When an O atom (bonded to 2 In and 1 Ga; 2.67 Å from the defect) at an O vacancy (charge +2; the missing O was bonded to 1 In and 3 Zn; nearest metals Zn at 2.2 Å, In at 2.2 Å, Zn at 2.4 Å, Zn at 2.5 Å and Zn at 3.3 Å) in glassy InGaZnO$_4$ is calculated with LAK on r2SCAN geometries (remark: such values missed their lab check; a learned potential made the glass), the ¹⁷O C_Q is 5.22 MHz.